Computed values

Within HSE06, Ga incorporated on the Mg sublattice next to Ti incorporated on the Mg sublattice (Ga_{Mg}–Ti_{Mg}) in MgO (charge -1, spin 1, about C2v symmetry, nucleus: Mg with 6 O at 2.10 to 2.15 Å, 2.87 Å from the atom with the most spin, mean of 4 alike) (remark: the isotropic part lacks core polarization) is found to have a principal ²⁵Mg hyperfine value (smallest in size) of -0.06 MHz, a principal ²⁵Mg hyperfine value (middle in size) of 0.67 MHz and a principal ²⁵Mg hyperfine value (largest in size) of 0.70 MHz.